{"compound": "NiGeO3", "space_group": "R-3, No. 148", "method": "DFT-r2SCAN", "volume [Å³ per atom]": 9.6}
{"compound": "Nb4Mo3Ni2", "space_group": "P-3m1, No. 164", "system": "under uniaxial strain of -2.25% in the [1-100] direction, other dimensions fixed", "method": "DFT-HSE06", "calculated band gap [eV]": 0.00}